First-principles data

Compound  Symmetry  Case  Method  Result
SrCuN  P6_3/mmc, hexagonal  -  DFT (PBEsol)  minimum optical phonon frequency ω_min at the Γ point (imaginary modes negative) 102.5 cm⁻¹
Ga5AlN5Sb  P3m1, trigonal  -  PET-OMat-S (machine-learned potential)  minimum optical phonon frequency ω_min at the Γ point (imaginary modes negative) 37.22 cm⁻¹
Sr2OCl2  Cmmm, orthorhombic  -  SevenNet-0 (machine-learned potential)  minimum optical phonon frequency ω_min at the Γ point (imaginary modes negative) -55.10 cm⁻¹
WMoS4  -  sheet, +2.25% biaxial strain in its plane  PET-OMAD-S (machine-learned potential)  minimum optical phonon frequency ω_min at the Γ point (imaginary modes negative) 136.0 cm⁻¹
Hg5S4Se  I-4m2  -  Stillinger-Weber (force field)  minimum optical phonon frequency ω_min at the Γ point (imaginary modes negative) 40.18 cm⁻¹
GaAlAs2  P3m1  -  DFT (PBEsol)  minimum optical phonon frequency ω_min at the Γ point (imaginary modes negative) 61.60 cm⁻¹
Fe3Co4Ni2Si3  P-3m1  -  MACE-MPA-0 (machine-learned potential)  minimum optical phonon frequency ω_min at the Γ point (imaginary modes negative) 73.63 cm⁻¹
sodium tetrahydroaluminate (NaAlH4)  I4_1/a, tetragonal  -  DFT (PBE)  minimum optical phonon frequency ω_min at the Γ point (imaginary modes negative) 121.9 cm⁻¹; mean clamped-ion dielectric constant 3.223; long-wavelength index of refraction (isotropic average) 1.795; linear birefringence (e-ray index minus o-ray index) 0.042
L12 Ni3Pt  Pm-3m, cubic  -  vdW-DF2  minimum optical phonon frequency ω_min at the Γ point (imaginary modes negative) 121.8 cm⁻¹
Mg2BiCl  R3m, rhombohedral  -  MACE-MPA-0 (machine-learned potential)  minimum optical phonon frequency ω_min at the Γ point (imaginary modes negative) -49.32 cm⁻¹
NaNi2  Fd-3m, cubic  -  DFT (PBEsol)  minimum optical phonon frequency ω_min at the Γ point (imaginary modes negative) 150.9 cm⁻¹
PtLiSi  F-43m  +3% biaxial strain in the (001) plane  MACE-MPA-0 (machine-learned potential)  minimum optical phonon frequency ω_min at the Γ point (imaginary modes negative) 220.5 cm⁻¹